Simulation summary

With r2SCAN+rVV10, we obtain for La₈P₃S₄Se [R-3m, rhombohedral] an enthalpy of formation of -2.2 eV/atom. With r2SCAN, we obtain for barium calcium protactinium oxide (BaCaPa₂O₇) [I-4m2, tetragonal] an enthalpy of formation of -3.6 eV/atom. With r2SCAN+rVV10, we obtain for C₆H₄PbS₂ [P2₁/c, monoclinic] an enthalpy of formation of 0.0 eV/atom. With r2SCAN+U, we obtain for Fe₅O₁₆P₄ [P-1, triclinic] an enthalpy of formation of -2.2 eV/atom. Calculations on nickel vanadium selenide (NiVSe₄) [Cm, monoclinic] with r2SCAN+rVV10 yield an enthalpy of formation of -0.5 eV/atom. Calculations on KLi6RuO6 [R-3m] with r2SCAN yield an enthalpy of formation of -1.9 eV/atom. Calculations on C15 Pt₂Tm with r2SCAN yield an enthalpy of formation of -1.2 eV/atom. Calculations on Ag3Sn4Se8 [C2/m] with r2SCAN+rVV10 yield an enthalpy of formation of -0.3 eV/atom. Calculations on Br₂CrFTl [P4/mmm, tetragonal] with r2SCAN+U+rVV10 yield an enthalpy of formation of -1.5 eV/atom. Calculations on chromium nitride (Cr₃N₂) [C2/m, monoclinic] with r2SCAN yield an enthalpy of formation of -0.4 eV/atom. Calculations on samarium terbium yttrium nitride (Sm₂TbYN₄) [P2/m, monoclinic] with r2SCAN yield an enthalpy of formation of -1.8 eV/atom. Calculations on GeSeU [I4/mmm, tetragonal] with r2SCAN yield an enthalpy of formation of -1.1 eV/atom. With r2SCAN+rVV10, we obtain for Y3AlSe2 [Immm] an enthalpy of formation of -1.5 eV/atom. With r2SCAN+rVV10, we obtain for AuF₃O₉S₃ [P2₁/c, monoclinic] an enthalpy of formation of -1.3 eV/atom. With r2SCAN, we obtain for PaZrCo₂ intermetallic [Amm2, orthorhombic] an enthalpy of formation of -0.3 eV/atom. Calculations on titanium niobium boride (Ti₂Nb₃B₆) [Cmmm, orthorhombic] with r2SCAN yield an enthalpy of formation of -0.9 eV/atom.